Computed values

We ran DFT (LDA) on monolayer Pb$_{2}$STe in the SnS structure, Pb and S on top, Pb and Te at the bottom (relaxed from a polar start) (remark: not checked against measurements) and found that its lattice parameter in the armchair direction is 4.457 Å, its in-plane lattice constant along zigzag is 4.331 Å, its thickness t between the top and bottom planes of atoms is 2.96 Å, its polar metal displacement (armchair direction) is 0.223 Å, its 2D in-plane polarisation is 161 pC/m and its electrostatic potential jump across the slab, top minus bottom vacuum is 0.166 V.

When monolayer Sn$_{2}$SSe in the SnS structure, Sn and S on top, Sn and Se at the bottom (relaxed from a polar start) is calculated with DFT-r2SCAN (remark: not checked against measurements), the lattice parameter in the armchair direction is 4.587 Å, the in-plane lattice constant along zigzag is 4.044 Å, the thickness t between the top and bottom planes of atoms is 2.93 Å, the polar metal displacement (armchair direction) is 0.499 Å, the 2D in-plane polarisation is 373 pC/m and the electrostatic potential jump across the slab, top minus bottom vacuum is 0.015 V.

When a two-dimensional SiTe monolayer with the SnS-type lattice (relaxed from a polar start) is calculated with DFT-PBEsol (remark: not checked against measurements; another form is lower than the polar one), the lattice parameter in the armchair direction is 4.154 Å, the in-plane lattice constant along zigzag is 4.066 Å, the thickness t between the top and bottom planes of atoms is 2.92 Å and the polar metal displacement (armchair direction) is 0.225 Å.

We ran r2SCAN+rVV10 on SnS-structured monolayer PbGeSSe with Ge and Se uppermost and Pb and S lowermost (relaxed from a polar start) (remark: not checked against measurements) and found that its lattice parameter in the armchair direction is 4.321 Å, its in-plane lattice constant along zigzag is 4.031 Å, its thickness t between the top and bottom planes of atoms is 2.73 Å, its polar metal displacement (armchair direction) is 0.336 Å, its 2D in-plane polarisation is 290 pC/m and its electrostatic potential jump across the slab, top minus bottom vacuum is -1.259 V.